Simulation summary

r²SCAN on HSE06 geometries run on zinc-blende InP [F-43m, #216], C–vacancy complex (C_P–V_P), charge +1, spin 1/2, about Cs symmetry, nucleus: In with 4 P at 2.55 to 2.59 Å, 4.11 Å from the atom with the most spin, mean of 2 alike (remark: this charge is never the stable one; the isotropic part lacks core polarization; in a test radical the isotropic part was over 25% off the all-electron value) finished: isotropic ¹¹⁵In hyperfine coupling a = 54.5 MHz, axial ¹¹⁵In hyperfine coupling b (A∥ = a + 2b) = 3.73 MHz
DD-PBE0 on HSE06 geometries run on bixbyite In₂O₃, Zn–Zn complex (Zn_In–Zn_In), charge -1, spin 1/2, on the In site with 6 O at a mean 2.18 Å and the In site with 6 O at a mean 2.19 Å, about C1 symmetry, nucleus: In with 6 O at 2.15 to 2.26 Å, 4.06 Å from the atom with the most spin (remark: this charge is never the stable one; the isotropic part lacks core polarization) finished: isotropic ¹¹⁵In hyperfine coupling a = -43.6 MHz, axial ¹¹⁵In hyperfine coupling b (A∥ = a + 2b) = 0.88 MHz